Calculated properties

Y₅Ge₃ (P6₃/mcm), Y-site Hf (8-fold site), 1 in 20 by optB88-vdW => D(E) averaged from about 0.4 eV below to about 0.4 eV above EF 0.668 states/eV per atom
MoTiSe₂Te₂ (P3m1), Se-site As (next to 3 Ti), 1 in 8 by LDA => D(E) averaged from about 0.4 eV below to about 0.4 eV above EF 0.402 states/eV per atom
Nb2O5 (C2/m) by vdW-DF-cx (remark: doubtful: it relaxed to a cell whose proportions differ from the given one's by over 8%) => formation energy per atom -2.69 eV per atom; vs expt.: Nb2O5 (monoclinic): formation enthalpy -1897 kJ/mol, or -2.809 eV/atom (298 K)
GaNi₃Te₂ (P6₃/mmc), two-dimensional (2D) nanosheet, 1 layer by r²SCAN+rVV10 => energy of cleavage 0.45 J m-2
V₄SbSe₈ (F4̄3m), (001) surface plane, 5.1 Å film by HSE06 => net magnetic moment μ 0.59 μB/atom
Al₄Ni₂RhIr, slab model of the (112̄0) surface, about 8 Å thick ({110} on the underlying cubic axes), with Ga for the outermost Al by PBEsol => D(E) averaged from about 0.2 eV below to about 0.2 eV above EF 0.433 states/eV per atom
Y₃LaTe₄ (Cmmm), neutral Y monovacancy (site 1 of 2), 48-atom cell, from the pure elements by r²SCAN+rVV10 => formation enthalpy 0.71 eV
B₂NP (P4̄m2), (100) surface plane, 4.3 Å film by TPSS => electron work function 5.63 eV
Ga₂Nb₅Sb (I4/mcm) by r²SCAN+SOC => D(E) averaged from about 0.4 eV below to about 0.4 eV above EF 0.322 states/eV per atom
MnAl (Pm-3m), W substituting for Al, 25% W by PBEsol+DMFT (remark: doubtful: the result may owe much to the strain of another method's geometry) => largest long-lived d-shell local moment in the paramagnetic state 1.278 μ_B, max. d-shell μ_inst 2.242 μ_B
Li₄K₂SbAs (Pmm2) by MACE-MPA-0 (machine-learned potential) => formation energy per atom -0.57 eV per atom
CdAl4P4Se (R3m), neutral Al interstitial, 40-atom cell by PBEsol => calculated width of the largest electronic gap close to EF 0.362 eV, calculated highest occupied to lowest unoccupied eigenvalue gap 0.000 eV